{"formula": "α-cristobalite SiO2(101) with single silanols (one OH per surface Si) at 4.9 per nm²", "case": "reaction O-Hf(OMe)3* + H → O-Hf(OMe)2* + MeOH (ligand's removal by a hydrogen atom; following O-H* + Hf(OMe)4 → O-Hf(OMe)3* + MeOH; the grafted Hf is bonded to one O and one OH of the surface), 1.63 nm² surface cell", "xc": "rev-vdW-DF2//r2SCAN+rVV10", "remark": "not checked against measurements", "adsorption energy before reaction (negative if bound) [eV]": -0.22, "reaction energy (from the separated reactants to the separated products) [eV]": 0.60, "reaction energy (from the separated reactants to the adsorbed products, before desorption) [eV]": -0.09, "desorption energy of the gaseous product [eV]": 0.69}